At the DFT (r2SCAN) level, monoclinic IrLiNa2O4 (space group P2/m) shows a modulus of the Ir atomic spin moment with SO coupling of 0.73 μ_B.

According to DFT (r2SCAN), cubic FeIr3 (space group Pm-3m) has a modulus of the Fe atomic spin moment with SO coupling of 3.18 μ_B.